1. trigonal Mo1 S4 Se4 Ti3 (P3m1, no. 156), in the MoSn3S4Se4 lattice: rev-vdW-DF2 mean nearest-neighbour distance 2.532 Å, average Ti-site bond length (6 nearest neighbors) 2.559 Å
2. wurtzite cadmium(II) telluride (P6_3mc, no. 186), +1.6% (10-10) biaxial strain, out-of-plane dimension fixed: r2SCAN mean nearest-neighbour distance 2.864 Å, distance from cadmium to the closest atom in its first coordination shell 2.864 Å, first-shell Cd bond distance (max.) 2.880 Å
3. TiMnCrO6 (P312), +2.4% shear strain between [0001] and [1-100]: r2SCAN (remark: not the ground state; doubtful: the cells may differ in a second way, such as a distortion that only some of them made, so their differences needn't come from the stated change) mean nearest-neighbour distance 1.871 Å, distance from titanium to the closest atom in its first coordination shell 1.918 Å, first-shell Ti bond distance (max.) 2.113 Å
4. Pb2Bi2Se5 (P-3m1), on the lattice of Pb2Bi2S5: r2SCAN+rVV10 mean nearest-neighbour distance 2.869 Å, average first-shell bond length around the Se site 2.926 Å
5. rhombohedral Co3 Mo2 (R-3m, no. 166), in the Fe2Co3 lattice: r2SCAN mean nearest-neighbour distance 2.429 Å, average Mo-site bond length (8 nearest neighbors) 2.457 Å
6. rhombohedral Mg4 Se5 Sn1 (R-3m, no. 166), shear strain of +2.25% between the [0001] and [11-20] directions: r2SCAN mean nearest-neighbour distance 2.745 Å, distance from tin to the closest atom in its first coordination shell 2.961 Å, first-shell Sn bond distance (max.) 3.007 Å
7. triclinic Nb3 O10 V1 (P1, no. 1), +1.6% (001) biaxial strain, out-of-plane dimension fixed: r2SCAN mean nearest-neighbour distance 1.818 Å, distance from niobium to the closest atom in its first coordination shell 1.770 Å, first-shell Nb bond distance (max.) 2.352 Å
8. monoclinic In1 La4 Pb1 Rh4 (C2/m, no. 12), in the La4Rh4InGa lattice: r2SCAN mean nearest-neighbour distance 2.763 Å, average Pb-site bond length (4 nearest neighbors) 2.774 Å
9. Mg4CeNdSi4 (I4/mmm), +2.25% shear strain between [110] and [001]: PBEsol mean nearest-neighbour distance 2.629 Å, distance from silicon to the closest atom in its first coordination shell 2.279 Å, first-shell Si bond distance (max.) 2.279 Å
10. orthorhombic InSeCl (indium selenochloride) (Pmmn, no. 59), in the ScSeCl lattice: HSE06+D3 mean nearest-neighbour distance 2.607 Å, average In-site bond length (6 nearest neighbors) 2.653 Å
11. rhombohedral As3 Bi4 Ga7 (R3m, no. 160), in the Al7As3Bi4 lattice: r2SCAN mean nearest-neighbour distance 2.579 Å, average Ga-site bond length (4 nearest neighbors) 2.630 Å
12. rhombohedral C6 Nb5 Ta1 (R3, no. 146), in the TaNb5N6 lattice: r2SCAN mean nearest-neighbour distance 2.045 Å, average C-site bond length (4 nearest neighbors) 2.059 Å
13. tetragonal lanthanum orthovanadate, +2% [100] uniaxial strain, lateral dimensions fixed: r2SCAN mean nearest-neighbour distance 1.845 Å, distance from oxygen to the closest atom in its first coordination shell 1.718 Å, first-shell O bond distance (max.) 1.721 Å
14. tetragonal Cd1 Se1 Sn1 Te1 (I-4m2, no. 119), in the SnPbSeTe lattice: PBEsol mean nearest-neighbour distance 2.998 Å, average Cd-site bond length (6 nearest neighbors) 3.107 Å
15. rhombohedral B2 Cr1 Ga1 O6 (R-3, no. 148), +2.25% [0001] uniaxial strain, lateral dimensions fixed: PBEsol mean nearest-neighbour distance 1.509 Å, distance from chromium to the closest atom in its first coordination shell 2.003 Å, first-shell Cr bond distance (max.) 2.003 Å
16. MgSc2TiO (P4/mmm), on the lattice of MgSc2ZrO: r2SCAN mean nearest-neighbour distance 2.418 Å, average Ti-site bond length (2 nearest neighbors) 2.277 Å
17. cubic Au1 Ni2 Sn1 (F-43m, no. 216), in the Ni2CuSn lattice: r2SCAN mean nearest-neighbour distance 2.569 Å, average Au-site bond length (8 nearest neighbors) 2.569 Å
18. monoclinic Cs4 Ir1 S4 (C2/m, no. 12), +3% [100] uniaxial strain, lateral dimensions fixed: HSE06 (remark: not the ground state) mean nearest-neighbour distance 2.835 Å, distance from cesium to the closest atom in its first coordination shell 3.485 Å, first-shell Cs bond distance (max.) 4.106 Å
19. orthorhombic Cu4 Fr3 Rb1 (Pmmm, no. 47), +1% (001) biaxial strain, out-of-plane dimension fixed: r2SCAN mean nearest-neighbour distance 3.696 Å, distance from copper to the closest atom in its first coordination shell 3.627 Å, first-shell Cu bond distance (max.) 4.431 Å
20. orthorhombic Al2 Ga3 Hf3 (Pmmm, no. 47), in the Ti3Ga3Al2 lattice: r2SCAN mean nearest-neighbour distance 2.717 Å, average Hf-site bond length (12 nearest neighbors) 2.818 Å
21. monoclinic B1 C1 Nb6 Si2 (C2/m, no. 12), in the Zr6Si2BC lattice: r2SCAN mean nearest-neighbour distance 2.407 Å, average Nb-site bond length (2 nearest neighbors) 2.346 Å
22. Ag2PdSn (P21/m), +3% shear strain between [010] and [100]: r2SCAN mean nearest-neighbour distance 2.805 Å, distance from palladium to the closest atom in its first coordination shell 2.758 Å, first-shell Pd bond distance (max.) 3.069 Å
23. Fe2Co5Ni5 (C2/m), +1% biaxial strain in the (010) plane, other dimensions held: PBEsol mean nearest-neighbour distance 2.452 Å, distance from nickel to the closest atom in its first coordination shell 2.447 Å, first-shell Ni bond distance (max.) 2.512 Å
24. rhombohedral Al1 As4 B3 (R3m, no. 160), in the AlB3P4 lattice: r2SCAN mean nearest-neighbour distance 2.021 Å, average first-shell bond length around the As site 2.019 Å
25. tetragonal Au1 Ga6 La1 (P4/mmm, no. 123), +3% (001) biaxial strain, out-of-plane dimension fixed: r2SCAN mean nearest-neighbour distance 2.704 Å, distance from lanthanum to the closest atom in its first coordination shell 3.415 Å, first-shell La bond distance (max.) 3.512 Å
26. rhombohedral O12 Os1 Sb6 (R-3, no. 148), in the OsBi6O12 lattice: r2SCAN+D3(BJ) mean nearest-neighbour distance 1.972 Å, average Sb-site bond length (7 nearest neighbors) 2.507 Å
27. monoclinic Nb1 Se4 Y1 (C2/c, no. 15), +2.25% (100) biaxial strain, out-of-plane dimension fixed: r2SCAN mean nearest-neighbour distance 2.594 Å, distance from selenium to the closest atom in its first coordination shell 2.454 Å, first-shell Se bond distance (max.) 3.042 Å
28. orthorhombic ordered Mg3PdAl0.5Ga0.5 (Pmm2, no. 25), +1% [010] uniaxial strain, lateral dimensions fixed: r2SCAN mean nearest-neighbour distance 2.608 Å, distance from gallium to the closest atom in its first coordination shell 2.501 Å, first-shell Ga bond distance (max.) 3.014 Å
29. monoclinic C2H10N2OSe3W (P2_1/c, no. 14), in the C2H10N2OS3W lattice: HSE06+D3 mean nearest-neighbour distance 1.326 Å, average first-shell bond length around the Se site 2.385 Å
30. tetragonal Cd1 Pb4 S3 Se2 (I4/mmm, no. 139), +2.4% [001] uniaxial strain, lateral dimensions fixed: HSE06 mean nearest-neighbour distance 2.746 Å, distance from selenium to the closest atom in its first coordination shell 2.689 Å, first-shell Se bond distance (max.) 3.496 Å
31. tetragonal Bi2 Cs2 La2 S1 (I4/mmm, no. 139), in the Cs2Lu2Bi2S lattice: r2SCAN mean nearest-neighbour distance 3.145 Å, average La-site bond length (2 nearest neighbors) 2.590 Å
32. cubic Cr1 Rh3 (Pm-3m, no. 221), +2% (001) biaxial strain, out-of-plane dimension fixed: PBEsol mean nearest-neighbour distance 2.670 Å, distance from rhodium to the closest atom in its first coordination shell 2.670 Å, first-shell Rh bond distance (max.) 2.697 Å